Calculations on an ordered monolayer of the thiol C11H24OS (R-SH → RS* + ½ H2, R = 11-hydroxyundecyl) on bare (110)-oriented RuAl surface (1-molecule cell, 3.99 molecules/nm²) with optB88-vdW on rev-vdW-DF2 geometries (remark: not checked against measurements; r2SCAN+rVV10's magnetism here may be an artefact; noisy by about 0.05 eV) yield a work function of the bare surface of 4.92 eV.

With r2SCAN+rVV10 on rev-vdW-DF2 geometries, we obtain for an ordered monolayer of the phosphonic acid C6H7O3P (R-PO(OH)2 → RPO3* + H2, R = phenyl) on Ir(111) (clean surface) (2-molecule cell, 4.49 molecules/nm²) (remark: not checked against measurements) a work function of the bare surface of 5.64 eV.

With r2SCAN+rVV10 on rev-vdW-DF2 geometries, we obtain for an ordered monolayer of the carboxylic acid C7H6O2 (R-COOH → RCOO* + ½ H2, R = phenyl) on Ti(0001) (clean surface) (2-molecule cell, 4.49 molecules/nm²) (remark: not checked against measurements; r2SCAN+rVV10's magnetism here may be an artefact) a work function of the bare surface of 4.63 eV.